DFT results

r2SCAN+rVV10 run on α-cristobalite SiO2(101) with 4.9 NH2 per nm², etch step (*O)2Si(OH)2 + H2O(g) → (*O)Si(OH)3 + *OH (H2O breaking the Si-O back bond; once the site has reacted with 1 H2O), 1.63 nm² cell (remark: the surface is metastable, as it has a lower form) finished: Si-O distance at the transition state (a bond that the reaction forms) = 1.81 Å, O-H distance at the transition state (a bond that the reaction forms) = 1.09 Å, oxygen–hydrogen separation in the transition state for the bond that breaks = 1.35 Å, silicon–oxygen separation in the transition state for the bond that breaks = 1.93 Å, lower bound on the imaginary frequency of the transition state = 471 cm⁻¹
ωB97M-V//ωB97X-D3(BJ) run on gaseous Sc(NMe2)3, name: tris(dimethylamido)scandium finished: N 2p AO contribution to the ionized MO (vertical ionization) = 73 %, H 1s AO contribution to the ionized MO (vertical ionization) = 18 %, √⟨r²⟩ of the orbital emptied upon vertical ionization = 1.8 Å